Computed values

Compound & Space group & System & Theory & Remark & Pd-105 anisotropic hf coupling b (A_parallel = a_iso + 2b) [MHz] \\
\hline
rutile TiO₂ & - & Pd_Ti, charge -1, spin 1/2, about D2h symmetry, nucleus: Pd with 6 O at 2.02 to 2.11 Å, part of the defect and with the most spin & HSE & transition-metal guests' couplings missed their lab check; the orbital term is left out, and may be large & -37.6 \\
tetragonal TiSrO₃ & I4/mcm & Pd_Ti, charge -1, spin 1/2, about C1 symmetry, nucleus: Pd with 6 O at 1.99 to 2.13 Å, part of the defect and with the most spin & r2SCAN on HSE06 geometries & transition-metal guests' couplings missed their lab check; some of the distortion may be the host's own; the orbital term is left out, and may be large & -35.0 \\